O_i near the a-Al₂O₃/a-SiO₂ interface, 4.7 Å deep in the a-Al₂O₃ layer measured from interface 1, with bonds to 2 Al and 1 O when charged +1, and to 3 Al when charged -2 by DFT (r2SCAN) (remark: one site in one model; a metastable level in HSE06; the glass itself may hold the carrier; includes a wider rearrangement of the stack; the defect moves or rebonds away from this site; not converged with the cell's size; its depth differs with its charge; the same calculation in HSE06 missed its lab check) -> thermodynamic transition level ε(-1/-2) relative to the valence band maximum of amorphous Al₂O₃ 0.71 eV